First-principles data

Within r²SCAN+rVV10, TlLuSb2O8 (Imm2) is found to have a magnetic moment of 0.00 μB/atom.
NiFeVO5 (C2/c) was studied in DFT (r2SCAN), where its magnetic moment equals 0.00 μB/atom.
Within r²SCAN+rVV10, KSrTiRuO6 (F-43m) is found to have a magnetic moment of 0.00 μB/atom.
Within r²SCAN+rVV10, Cu3BrCl2 (P3m1) is found to have a magnetic moment of 0.00 μB/atom.
Within r²SCAN+rVV10, 3R-NbS2 (R3m) is found to have a magnetic moment of 0.00 μB/atom.
β-diniobium nitride was studied in r²SCAN+rVV10, where its magnetic moment equals 0.00 μB/atom.
When BiFeO3 (perovskite) is measured, the saturation moment per atom is 0.01 μB (in a saturating field, 5 K, weak ferromagnetism of canted antiferromagnet, epitaxial film, SQUID magnetometry). BiFeO3 (Cc) was studied in r²SCAN+U, where its magnetic moment equals 0.00 μB/atom.
BaMg(CO3)2 (P21/m) was studied in DFT (r2SCAN), where its magnetic moment equals 0.00 μB/atom.
Co3CdN (Pm-3m) was studied in DFT-PBE, where its magnetic moment equals 0.65 μB/atom.
Within DFT (r2SCAN), Sr4Sb3 (I-43d) is found to have a magnetic moment of 0.00 μB/atom.
K2Ni3O4 (R-3m) was studied in r²SCAN+rVV10, where its magnetic moment equals 0.00 μB/atom.
Within r²SCAN+rVV10, Sr2MnI2F4 (I4/mmm) is found to have a magnetic moment of 0.00 μB/atom.
Within r²SCAN+U+rVV10, manganese chloride (P4_2/mnm) is found to have a magnetic moment of 0.00 μB/atom.
Within DFT (r2SCAN), Ta10W6PdSe2 (I4/mmm) is found to have a magnetic moment of 0.00 μB/atom.
Within r²SCAN+U, LiVO2F2 (P2_1/c) is found to have a magnetic moment of 0.00 μB/atom.
Within DFT (r2SCAN), BiB5O9 (P1) is found to have a magnetic moment of 0.00 μB/atom.